First-principles data

CsPrMnTe3 (Cmcm)
functional: r²SCAN+rVV10
energy of formation: -1.34 eV per atom

BiSbTeSe2 (R3m)
functional: r²SCAN+rVV10
energy of formation: -0.32 eV per atom